CuPt-ordered In2PAs (R3m)
functional: MACE-MPA-0 (machine-learned potential)
average volume per atom: 28.1 Å3/atom

Mn2PtNiSb2 (P-62m, No. 189)
functional: SCAN
mean density of states in a window of roughly ±0.4 eV centred on E_F: 0.421 states/eV per atom
spin polarisation of the electronic states near the Fermi level: 0.21 %
maximum atom-resolved spin moment: 4.047 Bohr magnetons

YAlBN3 (P3m1, No. 156)
functional: MACE-MPA-0 (machine-learned potential)
remark: without LO-TO splitting
maximum zone-center phonon frequency (no LO-TO splitting): 978 cm⁻¹

Ca2VN3 (C2/c, No. 15), P = 6 GPa
functional: DFT-PBEsol
remark: without LO-TO splitting
maximum zone-center phonon frequency (no LO-TO splitting): 972 cm⁻¹

wurtzite InSb (P63mc)
functional: DFT-PBE
formation enthalpy: -0.11 eV per atom
measured: InSb (F-43m): formation enthalpy -7.44 kcal/mol (298 K)

AlBP2 (Cmm2, No. 35)
functional: vdW-DF
formation enthalpy: 0.00 eV per atom

Ti2MoAlC2 (P63mc, No. 186)
functional: PET-OMAD-S (machine-learned potential)
average volume per atom: 12.1 Å3/atom

Li6NBr3 (Fm-3m, No. 225)
functional: SevenNet-l3i5+D3(BJ) (machine-learned potential)
E − E(I4/m): 32.90 meV atom⁻¹